DFT results

1. PdBi2 (space group Cmce, orthorhombic): PET-MAD-S 1.6 (machine-learned potential) E_f -0.1 eV atom⁻¹
2. InGa5B2Sb8 (space group R3m), -2% uniaxial strain along [11-20]: LDA calculated band gap E_g 0.0 eV
3. Sr2GeO4 (space group I4/mmm, tetragonal), +1% biaxial strain parallel to (001): GLLB-SC calculated minimum direct band gap 5.452 eV
4. ZnInAlTe4 (space group I-4): optB88-vdW m_h* (harmonic average over directions) 0.231 m₀, modulus of rigidity (Hill average) 17.48 GPa, Young's modulus (Voigt–Reuss–Hill average) 43.81 GPa, elastic modulus C11 43.67 GPa, elastic modulus C12 17.90 GPa
5. CsLaTe2 (space group R3m, rhombohedral): MACE-MPA-0+D3(BJ) (machine-learned potential) bulk elastic modulus 27 GPa
6. KRbLaYTe3S (space group Pm, monoclinic): PBEsol m_h* (harmonic average over directions) 0.443 m₀, modulus of rigidity (Hill average) 16.82 GPa, Young's modulus (Voigt–Reuss–Hill average) 42.37 GPa, ω_max(Γ) of the simulation cell 208.0 cm-1, E_mix (ref. KRbLaYTe4 and KRbLaYS4, both P2/m) 10.34 meV per atom, Poisson's ratio (Voigt–Reuss–Hill average) 0.260
7. In4Bi (space group P-3m1, trigonal), +1.6% strain applied along the [1-100] axis: LDA density of states N(E) averaged over approximately E_F ± 0.2 eV 0.417 states/eV per atom, elastic strain energy 0.598 meV per atom, applied uniaxial stress (σ > 0 for tension) 0.452 GPa
8. Sn2SiGe3 (space group P3m1, trigonal): r²SCAN E_f 0.1 eV atom⁻¹
9. CsRbK2I4 (space group P2/m, monoclinic), at 4 gigapascals: HSE06 calculated minimum direct band gap 5.218 eV
10. Ba3FeBi2O9 (space group P-3m1, trigonal), at 1.5 gigapascals: PBEsol+DMFT largest lasting magnetic moment of any d shell in the paramagnetic regime 4.439 μ_B, largest instantaneous d-shell magnetic moment 4.506 μ_B
11. CsMg4As3 (space group P4/mmm): LDA conduction-band effective mass 0.31 m₀
12. Nb2FePtSn2 (space group I-42d, tetragonal), -3% biaxial strain parallel to (100): HSE06 V/N 18 A^3/atom